Calculations on a Ru_{Fe} center in FeIrPtV (Pmmm) (site fraction 1/8) with r²SCAN (remark: doubtful) yield an a of 3.722 angstrom, a length of lattice vector b of 3.821 angstrom, a c-axis lattice parameter of 3.884 angstrom, an average bond length at the dopant site (12 nearest neighbors) of 2.695 angstrom and a relative change in mean atomic volume of 0.392 %.

Calculations on Ag substituting for Bi in Zr6BiSb (Pm-3) (1 in 4) with r²SCAN yield an a of 5.635 angstrom, an average bond length at the dopant site (12 nearest neighbors) of 3.125 angstrom and a relative change in mean atomic volume of -0.827 %.